[optB86b-vdW] Cd1 Pb2 S1 Te2 [P-3m1, No. 164] (remark: doubtful: it includes the strain energy of another functional's geometry): enthalpy of formation = -0.44 eV per atom
[HSE06] chalcopyrite CuInSe2, point defect W_In, on 1 of 10 sublattice sites: calculated largest energy gap near the Fermi level = 0.272 eV, calculated energy separation between the highest filled and lowest empty states = 0.000 eV, net spin magnetic moment per cell = 1.005 Bohr magnetons, maximum atom-resolved spin moment = 0.838 Bohr magnetons [measured: undoped CuInSe2 (chalcopyrite, I-42d): band gap = 1.04 eV (300 K)]
[HISS] Ba2 Ni1 O4(001) slab [I4/mmm, No. 139], t_film = 19.3 Å (remark: doubtful: the average over energy may be far from the value at the Fermi level itself, and can even change the other way): density of states within about 0.2 eV of the Fermi energy = 0.193 states/eV per atom
[r²SCAN+D3(BJ)-ATM] In1 Pt1 Rh1 Sc1 [I-4m2, No. 119] (remark: doubtful: it includes the strain energy of another functional's geometry): enthalpy of formation = -1.00 eV per atom